First-principles data

Calculations on a neutral missing Li atom in lithium fluoride (32-atom supercell) with r²SCAN yield a mean outward shift of the defect site's first shell of neighbours of 0.087 Å and a largest shift of a host atom of 0.087 Å. Calculations on a neutral K vacancy in KAuF4 (I4/mcm) (24-atom cell) with PBE yield a mean outward shift of the defect site's first shell of neighbours of 0.113 Å and a largest shift of a host atom of 0.203 Å. Calculations on neutral Te on the Ga site in Ge$_2$SbGaTe$_5$ (P3m1) (36-atom supercell) with rev-vdW-DF2 yield a mean outward shift of the defect site's first shell of neighbours of 0.132 Å and a largest shift of a host atom of 0.187 Å. With PBE, we obtain for a neutral Nb vacancy in NbVO5 (Cc) (28-atom cell) a mean outward shift of the defect site's first shell of neighbours of 0.100 Å and a largest shift of a host atom of 0.401 Å. Calculations on neutral C on the N site in Hf$_4$Al$_2$CN (P-3m1) (32-atom supercell) with PBE yield a mean outward shift of the defect site's first shell of neighbours of 0.002 Å and a largest shift of a host atom of 0.015 Å. Calculations on a neutral missing Ti atom in rhombohedral barium titanate (35-atom supercell) with PBEsol yield a mean outward shift of the defect site's first shell of neighbours of 0.218 Å and a largest shift of a host atom of 0.278 Å. Calculations on a neutral P-on-Te antisite (site 2 of 2) in P4Te3 (R-3m) (28-atom cell) with PBE+D3(BJ) yield a mean outward shift of the defect site's first shell of neighbours of -0.200 Å and a largest shift of a host atom of 0.356 Å. With PBE+D3(BJ), we obtain for a neutral S vacancy (site 3 of 3) in Mo2S3Se (P3m1) (24-atom cell) a mean outward shift of the defect site's first shell of neighbours of -0.024 Å and a largest shift of a host atom of 0.037 Å. Calculations on a neutral Hg vacancy (14-fold site) in Hg (P6/mmm) (27-atom cell) with PBE yield a mean outward shift of the defect site's first shell of neighbours of -0.034 Å and a largest shift of a host atom of 0.148 Å. Calculations on a neutral missing Zn atom in spinel zinc indate (28-atom supercell) with PBEsol yield a mean outward shift of the defect site's first shell of neighbours of 0.154 Å and a largest shift of a host atom of 0.154 Å. Calculations on a neutral Si-on-Ge antisite in GeSiO4 (P-421m) (24-atom cell) with PBEsol yield a mean outward shift of the defect site's first shell of neighbours of -0.066 Å and a largest shift of a host atom of 0.084 Å. With PBEsol, we obtain for a neutral missing Ba atom in barium peroxide (Immm) (biaxial ε$_∥$ = -1.6% on (100), 24 atoms/cell) a mean outward shift of the defect site's first shell of neighbours of 0.174 Å and a largest shift of a host atom of 0.333 Å.